the reaction AlH3(N(CH3)3)* → AlH3* + N(CH3)3* on Al-terminated RuAl(100) precovered with 7.4 CO per nm² (1.07 nm² cell) was studied in harmonic transition-state theory on r2SCAN+rVV10//rev-vdW-DF2 (remark: the same calculation in rev-vdW-DF2 missed its lab check on clean surfaces' barriers; only an estimate, as no saddle converged; may be too fast, as any rise to the separated fragments isn't counted), where its log10 of the forward rate constant in s⁻¹ (200 °C) equals -0.3, its log10 of the forward rate constant in s⁻¹ (300 °C) equals 2.2, its log10 of the forward rate constant in s⁻¹ (400 °C) equals 4.0 and its log10 of the reaction probability per collision from the gas (300 °C, if the layer doesn't block it) equals 0.0. Within r2SCAN+rVV10, wurtzite GaN alloyed with Li and Zr at 12.5% and 25% of the cation sites, respectively (fully relaxed, one Ga30Zr12Li6N48 SQS, uniform switching through the layered hexagonal (P6_3/mmc) structure) is found to have a mean travel of the anions relative to the cations of 1.095 Å and an effective charge of an anion over its travel of -3.02 e. an O vacancy near the interface of nitrided SiO2 on the polar faces of 4H-SiC (0.6 Å into the amorphous SiO2 from interface 2, the C face, (000-1), of 4H-SiC against nitrided SiO2, total charge 0, reaction: Si-C + H2 → Si-H + H-C) was studied in HSE06 (remark: one path at one site in one model; not checked against measurements), where its energy of the transition state relative to the neutral site alone and H2 in the gas equals 2.44 eV and its energy of the final state relative to the neutral site alone and H2 in the gas equals -0.09 eV. A Zn atom (with a share of the trapped electrons; neighbours O at 1.90 and 2.01 Å; nearest metal Zn at 2.38 Å; 1.88 Å from the defect) at an O vacancy (charge 0; the missing O was bonded to 4 Zn; nearest metals Zn at 1.8 Å, Zn at 1.8 Å, Zn at 1.9 Å, Zn at 3.0 Å and Ga at 3.3 Å) in amorphous Ga-Zn oxide (Ga:Zn = 1:1) was studied in HSE06 on r2SCAN geometries (remark: such values missed their lab check; a learned potential made the glass), where its quadrupole coupling C_Q of ⁶⁷Zn equals 42.5 MHz and its field-gradient asymmetry η equals 0.71. Within PBEsol on r2SCAN geometries, a rhodium atom occupying a silicon lattice site in WSi2 (I4/mmm, no. 139) (Δμ_i ≤ 0 and vacancy E_f ≥ 0 as the only bounds on the rich limits, no limits from other compounds) (remark: not checked against measurements; may not be converged with the cell's size) is found to have a solution energy (W-rich, Rh from bulk Rh) of 1.58 eV and a solution energy (Si-rich, Rh from bulk Rh) of 2.24 eV. Within transition-state theory on r2SCAN+rVV10, the reaction Ti-O + H2 → Ti-H + H-O of one molecule with one Ti-O bond in amorphous SrTiO3 (at one 1.79 Å bond picked for a low transition state, with the attacked Ti bonded to 5 O, and the leaving O to 1 Ti and 3 Sr at angles of 108°, 119° and 131° to the bond) (remark: not checked against measurements; a learned potential made the glass; other bonds change too; reducing the cations instead may be far more favourable; includes the molecule's move from another atom, where it may react more easily; the attacked bond doesn't fully break; no tunnelling or back reaction) is found to have a log10 of the prefactor in s⁻¹ (including the zero-point term, 25 °C) of 13.8, a log10 of the prefactor in s⁻¹ (including the zero-point term, 400 °C) of 13.2 and a log10 of the prefactor in s⁻¹ (including the zero-point term, 900 °C) of 12.9. Within PBEsol, monoclinic (P21/c) HfO2 with Cr on 12.5% of the cation sites and compensating vacancies on 3.12% of the O sites (stress-free, one quasi-random Hf28Cr4O62 cell) (remark: not checked against measurements) is found to have an energy relative to the polar Pca21 phase of -63.4 meV per formula unit. A Zn atom (bonded to 5 O at 1.91 to 2.40 Å) in amorphous In-Zn oxide (In:Zn = 1:2) (defect-free, quenched sample 3) was studied in HSE06 on r2SCAN geometries (remark: such values missed their lab check; a learned potential made the glass), where its quadrupole coupling C_Q of ⁶⁷Zn equals -19.8 MHz. Within r2SCAN+rVV10, Er-substituted SrTiO3 perovskite (2 Er replacing Ti, 1 O vacancy, 8-f.u. cell) (stress-free P1 cell, most stable ordering found, pseudocubic frame with a ≤ b ≤ c) (remark: not checked against measurements) is found to have a lattice constant a of 3.976 Å, a lattice constant b of 3.980 Å, a lattice constant c of 4.038 Å, a volume per formula unit of 63.90 Å³, a mean bond angle at the anions that join octahedra of 162.1 degrees and a largest deviation of a cell angle from 90° of 0.2 degrees. The (100) surface of FeAl (Pm-3m) (17.0 Å slab, cut between atomic planes 1.42 Å apart, with Fe outermost on one side and Al on the other, reconstructed in a cell of 5.68 × 5.68 Å, on the side cut with Fe outermost, for the outermost Fe atom) was studied in r2SCAN (remark: a lower, probably false magnetic state was set aside), where its Bader charge equals -0.80 e and its shortest Fe-Fe distance equals 2.248 Å. F_O in a-InGaZnO4 (cooling rate 270 K/ps) (parent site O, CN = 3: Ga 1.80 Å, In 2.16 Å, In 2.17 Å, Fermi level: CBM, references: ½F2, ½O2) was studied in HSE06 (relaxed in HSE06) (remark: a learned potential made the glass; not checked against measurements; one site in one model; includes a lasting rearrangement of the glass), where its formation energy (charge +1) equals -0.75 eV. Within DD-PBE0 on HSE06 geometries, substitutional cobalt in Ge (at the measured lattice, charge 0, spin 1/2, about C3v symmetry, nucleus: Co with 4 Ge at 2.35 to 2.38 Å, part of the defect and with the most spin) (remark: not checked against measurements; may be spin-contaminated) is found to have a quadrupole coupling eQVzz/h of ⁵⁹Co of -27.3 MHz. a Si dangling bond (backed by two O and one Si) with added O near the interface of SiO2 on Si(001) (model 2) (0.9 Å from interface 1 on the amorphous SiO2 side) was studied in TASK (remark: one site in one model; a lower structure may be missing; the passivant also bonds to other atoms; the same calculation in HSE06 missed its lab check), where its transition level above valence band of Si (+1/0) equals 0.14 eV and its transition level above valence band of Si (0/-1) equals 0.79 eV. Within HSE06 ΔSCF on r2SCAN geometries, a Zn atom (with a share of the trapped electrons; neighbours O at 1.94, 1.98 and 2.00 Å; nearest metal Zn at 2.50 Å; 1.76 Å from the defect) at an O vacancy with one H 3.9 Å away (charge -1; as H on metal; the missing O was bonded to 4 Zn; the metals nearest to the vacant site are Zn at 1.6 Å, Zn at 1.8 Å, Zn at 1.9 Å, Zn at 2.1 Å and Zn at 2.9 Å) in a-Ga-Zn-O (cation ratio Ga:Zn = 1:2) (remark: not checked against measurements; a learned potential made the glass; it may ionize in a larger cell; metals trap two of the electrons, and in HSE06 such forms are almost never as stable as charge +1; without the cell's charged background, about 0.2 eV higher per unit of positive charge) is found to have a core-level Zn 2p binding-energy shift (relative to its element's mean in the defect-free film) of -0.71 eV. Zr on Al's site next to a vacancy of N in wurtzite AlN (P63mc) (charge -1, spin 1/2, about Cs symmetry, nucleus: Al with 3 N at 1.91 to 1.95 Å, 2.75 Å from the atom with the most spin) was studied in PBEsol on HSE06 geometries, where its quadrupole coupling eQVzz/h of ²⁷Al equals -7.20 MHz and its net spin on the atom (in its Voronoi cell) equals 0.066 electrons. Within rev-vdW-DF2, AlCl3/Al-terminated Al3Ti(110) with an I precoverage of 6.4 nm⁻² (slab cell with a surface area of 1.4 nm²) (remark: an adsorbed state may be short-lived; the layer has a lower arrangement that the search missed) is found to have a longest Al-Cl bond length within the adsorbate of 2.14 Å.